DFT results

HSE06 on r2SCAN geometries run on amorphous oxide of In and Ga in the atomic ratio 1:1, Ga atom (bonded to 4 O; 3.48 Å from the defect) at an O vacancy holding one H (charge -1; as H on metal; the missing O was bonded to 3 In; nearest metals In at 1.7 Å, In at 1.9 Å, In at 2.4 Å, Ga at 3.4 Å and In at 3.4 Å) (remark: such values missed their lab check; a learned potential made the glass; metals trap two of the electrons, and in HSE06 such forms are almost never as stable as charge +1) finished: ⁷¹Ga quadrupolar coupling constant C_Q = 22.4 MHz
LAK on r2SCAN geometries run on amorphous InGaZnO4, Ga atom (bonded to 5 O; to 6 O without the defect; 3.74 Å from the defect) at interstitial H (charge -1; as H on metal; nearest metals Zn at 1.7 Å, Zn at 1.8 Å, In at 2.2 Å, Zn at 2.5 Å and In at 3.2 Å) (remark: such values missed their lab check; a learned potential made the glass; usually not the lowest form at this charge) finished: ⁷¹Ga quadrupolar coupling constant C_Q = 15.9 MHz